Calculated properties

At the WC level, YRu2Li3 in P6/mmm, hexagonal shows an average DOS within approximately ±0.2 eV of the Fermi level of 0.892 states/eV per atom and a maximum atom-resolved spin moment of 0.001 Bohr magnetons.